DFT results

GaEt3 adsorbed on a free monolayer of MoS2, molecular adsorbate, areal density 0.72 nm⁻² by ωB97M-V//r²SCAN+rVV10 (remark: not checked against measurements) => adsorption energy (negative if bound) -0.87 eV
indium-doped zinc blende AlN, 25 at.% on the cation sublattice, fully relaxed, single Al36In12N48 SQS by r²SCAN+rVV10 => effective coordination number of Al 4.0, mean bond length of Al 1.904 Å, effective coordination number of In 4.0, mean bond length of In 2.124 Å, effective coordination number of N 3.7, mean bond length of N 1.933 Å
formation of CHCHC* and H* from CH2CHC* on the Mo/N-terminated β-Mo2N(001) slab by r²SCAN+rVV10//rev-vdW-DF2 (remark: the same calculation in rev-vdW-DF2 missed its lab check; the program warned about an electronic state) => activation barrier from the adsorbed reactant 1.68 eV
Ru substituting for one Ta atom at a depth of 1.3 Å in Al-terminated Al3Ta(110) by rev-vdW-DF2 (remark: this method missed its lab check on pure metals) => substitution energy (Ru taken from solid Ru, Ta returned to solid Ta) 0.09 eV, segregation energy (from the like site 4.0 Å deep, negative if this site is favored) 0.07 eV
OH-terminated α-cristobalite SiO2(101) bearing 4.9 single Si–OH groups per square nanometer, C atom (in a molecule with no bond to the surface; bonded to 3 H and N; one of 6 alike) of intact adsorbed HfCp(NMe2)3, coverage 0.61 × 10¹⁴ cm⁻² by HSE06 ΔSCF on r²SCAN+rVV10 geometries (remark: not checked against measurements) => core-level C 1s binding-energy shift (relative to C bonded to 3 H and N in gaseous HfCp(NMe2)3) 0.61 eV
one H atom captured in an O vacancy in a-InGaZnO_x (In:Ga:Zn = 2:3:1), q = -1, H–Ga = 1.69 and 1.80 Å, nearest O at 2.36 Å from H by DFT-r2SCAN (remark: a learned potential made the glass; this method's wavenumbers just missed their lab check) => highest harmonic wavenumber of H 1624 cm-1, Bader charge of H -0.49 e
3C-SiC (F-43m, cubic), Pt substituting for Si, charge state +2, free-carrier scattering neglected, defect concentration 1 × 10²⁰ cm⁻³ by PBEsol (partly with r²SCAN force constants) + T-matrix and Boltzmann transport (remark: the same calculation in r2SCAN missed its lab check on dopants that give free carriers; from a small supercell, whose images affect the defect strongly) => lattice thermal conductivity at 300 K (with only the defect's mass change) 162 W/(m K)
fluorosilicate glass (SiOF) with 7 atomic percent fluorine (model composition Si36F8O68), reaction Si-O + HCl → Si-Cl + H-O of one molecule with one Si-O bond, for cleavage of one 1.62 Å bond selected for a low transition-state energy, where the attacked Si has 4 O neighbors and the departing O has 2 Si neighbors, with an Si–O–Si angle of 131° by transition-state theory on r²SCAN+rVV10 (remark: not checked against measurements; the glass is a bond-switching model; rough, as the saddle's unstable mode wasn't resolved; leaves out any barrier to the bond's final parting; a higher saddle may lie on the way; no tunnelling or back reaction) => log10 of the prefactor in s⁻¹ (including the zero-point term, 900 °C) 11.5